First-principles data

We ran PET-OMat-S (machine-learned potential) on NiCo2RuSi8 (space group C2/m, No. 12) and found that its lowest optical phonon at the zone centre (negative if imaginary) is 90.42 cm⁻¹.

When LiMnNBr (space group P-6m2) (at 4 GPa) is calculated with PBE+D3(BJ), the magnetic moment is 0.63 μB/atom.

When ZrMoCo6 (space group Pmm2) is calculated with SevenNet-l3i5 (machine-learned potential), the bulk modulus is 175 GPa.

When Pd2FeMn (space group Pmmm, No. 47) is calculated with MACE-MPA-0 (machine-learned potential) (remark: not the ground state), the lowest optical phonon at the zone centre (negative if imaginary) is 107.8 cm⁻¹.

When a 2D sheet of Sb4S3SeTe2 (+2.4% uniaxial strain in its plane, at right angles to a shortest lattice vector) is calculated with HSE06@PBE (remark: doubtful), the electron affinity is 4.40 eV.

We ran DFT (r2SCAN) on MnPdCo2 (space group P21/m, No. 11) and found that its magnetic moment is 1.77 μB/atom.

When TaSiGe2 (space group P-4m2) is calculated with DFT (r2SCAN), the lowest optical phonon at the zone centre (negative if imaginary) is 34.00 cm⁻¹.

When SnSi7 (space group P-43m, No. 215) is calculated with DFT-LDA (remark: without LO-TO splitting), the highest zone-center phonon is 491 cm-1.

When CrInO3 (space group R3c, No. 161) (-2% biaxial strain in the (11-20) plane) is calculated with DFT (PBE), the volume is 11.0 Å³/atom.

When In2AlScN4 (space group P2/m, No. 10) (-2% biaxial strain in the (001) plane) is calculated with DFT (PBEsol), the energy relative to the unstrained cell is 13.27 meV/atom and the mean in-plane stress, positive in tension is -9.575 GPa.

We ran DFT (PBEsol) on WLaAs3 (space group R-3c, No. 167) and found that its formation energy is -0.36 eV/atom.

When HfNF (space group P-1, No. 2) (+2% biaxial strain in the (001) plane, other dimensions held) is calculated with DFT (PBE), the calculated smallest direct gap is 2.955 eV.